We ran DFT (PBEsol) on KAlS2 in P-4m2 (remark: without LO-TO splitting) and found that its highest zone-center phonon frequency is 475 cm-1.
When Ba4PN in P2/m is calculated with MACE-MPA-0 (machine-learned potential) (remark: without LO-TO splitting), the highest zone-center phonon frequency is 240 cm-1.
We ran r2SCAN meta-GGA on Mg₃Zn₄O₇ in R3m, #160 ((0001) in-plane biaxial strain of +3%) (remark: without LO-TO splitting) and found that its highest zone-center phonon frequency is 646 cm-1.
We ran DFT (PBEsol) on Hf₄CN in Cmmm, #65 (remark: without LO-TO splitting) and found that its highest zone-center phonon frequency is 636 cm-1.
When Li2LaYSe4 in P2/m is calculated with MACE-MPA-0 (machine-learned potential) (remark: without LO-TO splitting), the highest zone-center phonon frequency is 262 cm-1.
We ran r2SCAN meta-GGA on Sr2Zn2In2Al3Ga in C2 (on the lattice of Sr2Zn2In2Cd3Ga) (remark: without LO-TO splitting) and found that its highest zone-center phonon frequency is 280 cm-1.
We ran SevenNet-l3i5 (machine-learned potential) on MgNdCo2P2 in P-3m1 (remark: without LO-TO splitting) and found that its highest zone-center phonon frequency is 350 cm-1.
We ran DFT (PBEsol) on Z-phase NbCrN (remark: without LO-TO splitting) and found that its highest zone-center phonon frequency is 588 cm-1.